Compound; Case; Method; Remark; Result
iron cluster (n = 6) on a bare TaC(100) substrate; lowest-energy 2D structure, lying flat; r²SCAN+rVV10; -; "closest Fe···Fe contact within the cluster 2.37 Å; minimum distance to surface C atoms 1.90 Å; net Bader charge of the cluster 0.78 e; net Hirshfeld spin moment of the cluster 17.2 μ_B; adhesion energy of the cluster to the support, without cluster relaxation energy (positive = attractive) 13.95 eV"
Fe4/Mo(110); lowest-energy 2D structure, lying flat; r²SCAN+rVV10; -; "closest Fe···Fe contact within the cluster 2.50 Å; minimum distance to surface Mo atoms 2.43 Å; net Bader charge of the cluster -0.20 e; net Hirshfeld spin moment of the cluster 12.4 μ_B; adhesion energy of the cluster to the support, without cluster relaxation energy (positive = attractive) 11.84 eV"
Fe3/Co(0001); lowest-energy 2D structure, lying flat; RPBE; -; "closest Fe···Fe contact within the cluster 2.68 Å; minimum distance to surface Co atoms 2.34 Å; net Bader charge of the cluster 0.54 e; net Hirshfeld spin moment of the cluster 9.6 μ_B; adhesion energy of the cluster to the support, without cluster relaxation energy (positive = attractive) 7.42 eV"
iron cluster (n = 6) on a bare MgO(100) substrate; lowest-energy 2D structure, lying flat; r²SCAN+rVV10; the flat form isn't level; "closest Fe···Fe contact within the cluster 2.25 Å; minimum distance to surface O atoms 1.98 Å; net Bader charge of the cluster -0.24 e; net Hirshfeld spin moment of the cluster 19.8 μ_B; adhesion energy of the cluster to the support, without cluster relaxation energy (positive = attractive) 4.59 eV"
adsorbed Fe 2-mer on clean rutile-type TiO2(110); lowest-energy 2D structure, lying flat; r²SCAN+rVV10; depends on the slab's thickness; "closest Fe···Fe contact within the cluster 2.76 Å; minimum distance to surface O atoms 1.98 Å; net Bader charge of the cluster 1.25 e; net Hirshfeld spin moment of the cluster 6.8 μ_B; adhesion energy of the cluster to the support, without cluster relaxation energy (positive = attractive) 4.84 eV"